Simulation summary

Calculations on the (100) surface of cubic MgCu4In in F-43m, #216 with RPBE yield a DFT (RPBE) adsorption energy for H* of -0.18 eV. Calculations on the (100) surface of monoclinic Rh2SnTe in P21, #4 with RPBE yield a DFT (RPBE) adsorption energy for H* of -0.02 eV. Calculations on the (102) surface of tetragonal TiCuH in P4/nmm, #129 (slab: large) with RPBE yield a DFT (RPBE) adsorption energy for H* of -0.92 eV. With RPBE, we obtain for the (001) surface of triclinic Ni3Al2 in P-1, #2 a DFT (RPBE) adsorption energy for H* of -0.39 eV, a ΔE_OH* (RPBE) of -0.42 eV and a RPBE adsorption energy of H relative to that of OH of 0.04 eV.